Simulation summary

We ran r2SCAN+rVV10 shifted to the HSE06 gap on Ba3Se2S [C2/c] and found that its long-wavelength refractive index is 2.16, its electronic part of the relative permittivity (εel) is 4.66, its RI at 589 nm is 2.28, its long-wavelength birefringence is 0.001, its birefringence Δn at 589 nm is 0.001 and its Vd is 12. When Hf3Ni2RhGa3 [P-62m] is calculated with r²SCAN, the ħω_p is 2.89 eV, the RMS Fermi velocity is 3.70 ×10⁵ m/s, the product of resistivity and mean free path is 22.9 ×10⁻¹⁶ Ω m², the minimum plasma energy ħω_p is 1.18 eV, the maximum plasma frequency is 4.72 eV and the product of resistivity and electron mean free path along the most favourable axis is 8.84 ×10⁻¹⁶ Ω m². When Hf3Zn2Ga4 [C2/m] is calculated with r²SCAN, the free-carrier plasma energy without interband screening is 3.25 eV, the minimum unscreened ħω_p over polarizations is 2.57 eV, the first (lowest) plasmon energy is 16.27 eV, the solar absorptance of an opaque sample is 46 %, the visible light transmittance of a 10 nm film is 24 % and the width of the hyperbolic frequency range is 0.00 eV. When C7H14ClN10O6Sm [P-1] is calculated with r2SCAN+rVV10, the average net Bader charge per Sm atom is 2.33 e, the average net Bader charge per C atom is 1.14 e, the average net Bader charge per O atom is -1.27 e, the average net Bader charge per N atom is -0.63 e, the average net Bader charge per H atom is 0.32 e and the average net Bader charge per Cl atom is -0.76 e. When Cu4SnS4 [P21/c] is calculated with r²SCAN, the ΔE_hull is 51 meV/atom, the E_coh per atom is 3.74 eV atom⁻¹, the mass per unit volume is 4.98 g cm⁻³ and the E_form (SOC) is -0.334 eV atom⁻¹. In the lab, it shows a density of 4.953 g/cm³ (α, monoclinic, 170 K, from X-rays). In the lab, Cu4SnS4 (Pnma) shows a formation enthalpy of -327.7 kJ/mol, or -0.3774 eV/atom (298 K, EMF). We ran r2SCAN+rVV10 on Na2TcI8 [C2/m] and found that its nearest-neighbour bond length d(Tc–I) is 2.74 Å, its nearest-neighbour spacing d(I–I) is 2.80 Å and its nearest-neighbour bond length d(Na–I) is 3.13 Å. When C2H7N4NaO2 [Pnma] is calculated with r2SCAN+rVV10, the C 2p electron count per atom (filled states) is 2.8, the carbon 2p band centre (filled states only, valence band top at zero) is -3.91 eV, the O 2p electron count per atom (filled states) is 5.1, the oxygen 2p band centre (filled states only, valence band top at zero) is -3.10 eV, the N 2p electron count per atom (filled states) is 3.3 and the nitrogen 2p band centre (filled states only, valence band top at zero) is -2.81 eV. When Ba5Al2S8 [Cmce] is calculated with r2SCAN+rVV10, the electron effective mass along b is 0.76 m0, the electron effective mass along the c axis is 1.0 m0 and the electron effective mass along [100] is 1.3 m0. When Ca6Ga5 [Immm] is calculated with r²SCAN, the average net Bader charge per Ca atom is 1.29 e and the average net Bader charge per Ga atom is -1.55 e. We ran r2SCAN+rVV10 on Sr2CaInN [P4/mmm] and found that its net magnetization is 0.00 μB/atom. We ran r2SCAN+rVV10 on Rb3Mg2PaSe6 [C2/m] and found that its ΔHf is -1.55 eV atom⁻¹. We ran r²SCAN on La2Pd3Al [P63/mmc] and found that its real part of the relative permittivity at 633 nm is -6.5 and its imaginary part of the dielectric constant at a wavelength of 633 nm is 22. We ran r²SCAN on Pr6Fe13Hg [I4/mcm] and found that its ΔHf is -0.03 eV atom⁻¹. We ran r2SCAN+U+rVV10 on PdCrBr6 [C2/m] and found that its ΔE_hull is 104 meV/atom and its mass per unit volume is 4.80 g cm⁻³. We ran r2SCAN+rVV10 on La3RuTe2 [I4/mmm] and found that its La 5d electron count per atom (filled states) is 2.0, its band center ε_5d − EF of occupied La states is -2.56 eV, its La 4f electron count per atom (filled states) is 0.2, its band center ε_4f − EF of occupied La states is -1.99 eV, its Ru 4d electron count per atom (filled states) is 7.4 and its band center ε_4d − EF of occupied Ru states is -1.90 eV. We ran r²SCAN on V2Co9Ni [P4/mmm] and found that its density of states at the Fermi level is 0.92 per eV per atom. When C3H5N9 [P-1] is calculated with r2SCAN+rVV10 shifted to the HSE06 gap, the refractive index (589 nm, 37° from c) is 1.60, the index of refraction at 589 nm along a principal axis tilted 46° from b is 1.76 and the principal refractive index at 589 nm (43° from a) is 1.85. When Rb2GeO2Se [C2/m] is calculated with r2SCAN+rVV10, the mn* at 14° to the bc-plane normal is 0.30 m0, the effective mass of electrons at an angle of 14° to the crystallographic c axis is 0.49 m0 and the electron effective mass along b is 0.50 m0. When LuPt2Si2 [P4/nmm] is calculated with r²SCAN (remark: elastically unstable), the mass per unit volume is 12.3 g cm⁻³. We ran r²SCAN on V6WFe [Amm2] and found that its net magnetization is 0.14 μB/atom. We ran r²SCAN on CuNiCo4Se8 [F-43m] and found that its Cu 3d electron count per atom (filled states) is 9.6, its band center ε_3d − EF of occupied Cu states is -2.89 eV, its Ni 3d electron count per atom (filled states) is 8.8, its band center ε_3d − EF of occupied Ni states is -1.67 eV, its Co 3d electron count per atom (filled states) is 7.8 and its band center ε_3d − EF of occupied Co states is -1.81 eV. When NaAg3VSe4 [P-43m] is calculated with r2SCAN+rVV10, the net magnetization is 0.11 μB/atom. We ran r²SCAN on Sc4Ir3Al [P4/mmm] and found that its imaginary dielectric function ε2 (interband only) at 0.5 eV is 44, its imaginary dielectric function ε2 (interband only) at 0.75 eV is 42, its imaginary dielectric function ε2 (interband only) at 1 eV is 57, its imaginary dielectric function ε2 (interband only) at 1.25 eV is 40, its imaginary dielectric function ε2 (interband only) at 1.5 eV is 24 and its imaginary dielectric function ε2 (interband only) at 2 eV is 12. When Ca5LaTe6 [C2/m] is calculated with r2SCAN+rVV10, the calculated energy band gap is 0.00 eV.